Computed values

- orthorhombic Al₆CoFe₄Ru in Cmmm, orthorhombic: PET-OMat-S (machine-learned potential) formation energy -0.4 eV per atom
- CoSn2 in I4/mcm, (100) surface, 9.4 Å film: r²SCAN electron work function 4.4 eV
- monoclinic Bi₂BrS₄Sc in C2/m, monoclinic, point defect Te_Br, 1 in 6: HSE unit-cell edge length a 12.68 Å, b lattice parameter 3.837 Å, unit-cell parameter c 9.643 Å, ⟨d⟩ from the doped site to its 14 NNs 3.732 Å, relative variation of the volume per atom 0.433 %
- triclinic Pb₄S₃Se₃Sn₂ in P1, triclinic, point defect Ga_Pb (site 4 of 4), 1 in 8: HSE (remark: doubtful: it includes the strain energy of another functional's geometry) substitutional energy 0.9 eV
- PdAu2Al6 in Immm, (100) surface, 8.5 Å film: SG4 electron work function 4.4 eV
- NaIrPb2O6 in R3: r2SCAN+SOC near-Fermi-level density of states (DOS, window half-width ≈ 0.4 eV) 0.352 states/eV per atom
- monoclinic Au₄InPd in C2/m, monoclinic, (100) face, 13.0 Å film: HSE electron work function 4.7 eV
- trigonal Au₂BiCu₂Sn₃ in P3m1, trigonal, (112̄0) face, 4.3 Å film: GGA-PBEsol (remark: doubtful) near-Fermi-level density of states (DOS, window half-width ≈ 0.2 eV) 0.416 states/eV per atom
- tetragonal CoFe₄Zr₅ in P4/mmm, tetragonal: GGA-PBEsol unit-cell edge length a 3.130 Å, unit-cell parameter c 15.65 Å, mass density 7.999 g cm⁻³, average nearest-neighbor distance 2.706 Å, minimum nearest-neighbour distance 2.697 Å
- rhombohedral tin sesquiselenide in R3̄c, rhombohedral, (0001) face, 6.5 Å film: r²SCAN average nearest-neighbor distance 2.740 Å, geometric slab thickness excluding atomic radii 5.204 Å, minimum nearest-neighbour distance 2.734 Å
- Sr2PtNiO6 in R-3, Pd substituting for Ni, 1 in 4: GGA-PBEsol near-Fermi-level density of states (DOS, window half-width ≈ 0.4 eV) 0.633 states/eV per atom
- β-CeOPZn, point defect Va_P⁰, 32-atom cell, from the pure elements: r²SCAN (remark: doubtful: it includes the strain energy of another functional's geometry) formation enthalpy 2.8 eV